Q: What does PET-OMAD-S (machine-learned potential) give for CaMgCdSb2 (Cm)?
A: The shear modulus (Hill average) is 23.86 GPa, the Young's modulus (Hill average) is 60.24 GPa, the highest zone-centre vibration of the computed cell is 244.5 cm⁻¹, the energy of mixing from CaMg2Sb2 and CaCd2Sb2 in the P-3m1 structure is -10.11 meV/atom, the Poisson's ratio (Hill average) is 0.263 and the longitudinal speed of sound in a polycrystal is 3.832 km/s.

Task: estimate the PET-OMat-S (machine-learned potential) result for HfGe4SiN8 (R3m).
Answer: shear modulus (Hill average) 139.6 GPa, Young's modulus (Hill average) 340.6 GPa, elastic constant C11 431.7 GPa, elastic constant C12 104.5 GPa, elastic constant C13 93.79 GPa and elastic constant C33 380.8 GPa